Calculated properties

Ir2ZnAl in P4/mmm was studied in HISS+SOC (remark: doubtful), where its mean carrier speed at the Fermi energy equals 11.04 10⁵ m/s.
Within r²SCAN, TaZnSi2 in P4/mmm (remark: doubtful) is found to have a mean carrier speed at the Fermi energy of 5.538 10⁵ m/s.
Within GGA-PBEsol, CsIrS₂ in R-3m, No. 166 is found to have a mean carrier speed at the Fermi energy of 2.835 10⁵ m/s.
AuIn₂ in P4/mmm, No. 123 was studied in AM05 (remark: doubtful), where its mean carrier speed at the Fermi energy equals 10.18 10⁵ m/s.
Within GGA-PBEsol, Ba3La in P4/mmm is found to have a mean carrier speed at the Fermi energy of 2.938 10⁵ m/s, an isotropic shear modulus μ (Hill approximation) of 7.59 GPa, an E_Hill of 18.81 GPa, a C11 of 19.82 GPa, a C12 of 7.62 GPa and a C13 of 10.37 GPa.
RuNi₂Ag in R-3m, No. 166 (constrained to the CoNi₂Ag lattice) was studied in DFT-LDA (remark: doubtful), where its mean carrier speed at the Fermi energy equals 3.207 10⁵ m/s.
Within GGA-PBEsol, BaGeSi in P-6m2, No. 187 (remark: doubtful) is found to have a mean carrier speed at the Fermi energy of 4.941 10⁵ m/s.
BaNa₂La in P4/mmm, No. 123 was studied in MS1 (remark: doubtful), where its mean carrier speed at the Fermi energy equals 2.593 10⁵ m/s.